First-principles data

We ran ωB97M-V//PBE0-D3(BJ) on the gas-phase reaction TeH(OEt) → TeH2 + MeCHO (remark: not checked against measurements) and found that its enthalpy of reaction at 298 K is 0.0 kJ mol⁻¹, its reaction free energy at 298 K and 1 bar is -45 kJ mol⁻¹, its reaction free energy at 500 K and 1 bar is -76 kJ mol⁻¹ and its reaction free energy at 700 K and 1 bar is -107 kJ mol⁻¹.